O3(ads) → O2(ads) + O(ads) on acetylacetonate-covered Ir(111) (1.9 ligands/nm²), 1.61 nm² cell, acac: acetylacetonate / rev-vdW-DF2 (remark: this method missed its lab check on clean surfaces' barriers; an adsorbed state may be short-lived; no saddle was found on the path) / peak energy of the proposed pathway relative to the adsorbed products at infinite separation 2.33 eV
the reaction SiH2Cl2* → SiHCl2* + H* on Si-terminated NbSi2(10-12) precovered with 16.3 F per nm², 1.53 nm² cell / rev-vdW-DF2 (remark: this method missed its lab check on clean surfaces' barriers; the surface itself rearranges; the layer rearranges into a higher form than its reference, and a lower one may exist; an adsorbed state may be short-lived; the layer has a lower arrangement that the search missed; counts from the reactant's rearranged layer; may include a further rebuilding of the surface; no saddle, and the path may rise further) / peak energy of the proposed pathway relative to the adsorbed products at infinite separation 0.13 eV